{"compound": "fluorine at the Σ13 (510)[001] symmetric tilt boundary of body-centered cubic W", "system": "lowest-energy interstitial site, one solute atom per 0.77 nm²", "method": "r²SCAN", "remark": "this method missed its lab check", "segregation energy relative to a substitutional site in bulk W (negative = favorable segregation) [eV]": -3.70}